Computed values

Ba3Au in Cmcm
functional: HSE06
average DOS within approximately ±0.4 eV of the Fermi level: 1.059 states/eV per atom

trigonal AgZn₇Ga₄ intermetallic in P3̄m1, neutral gallium vacancy (V_Ga) (site 2 of 2), calculated in a cell of 48 atoms
functional: HSE06
average DOS within approximately ±0.4 eV of the Fermi level: 0.275 states/eV per atom

triclinic Ir₄Pt₄Cu₅Ni intermetallic in P1
functional: PBEsol
average DOS within approximately ±0.4 eV of the Fermi level: 1.013 states/eV per atom
excess enthalpy over a mechanical mixture of C2/m Ir₂Pt₂Cu₃ and C2/m Ir₂Pt₂Ni₃: 0.326 meV per atom

rhombohedral Hf₂V₃Pt intermetallic in R3̄m, neutral platinum-on-vanadium antisite defect (Pt_V), calculated in a cell of 24 atoms
functional: PBEsol
average DOS within approximately ±0.4 eV of the Fermi level: 0.915 states/eV per atom